First-principles data

BiOsBa<sub>2</sub>O<sub>6</sub> [R-3], -0.75% uniaxial strain along [1-100] by B3LYP (remark: not the ground state; doubtful: the cells may differ in a second way, such as a distortion that only some of them made, so their differences needn't come from the stated change) → strain energy 0.132 meV per atom, applied uniaxial stress (σ > 0 for tension) 0.602 GPa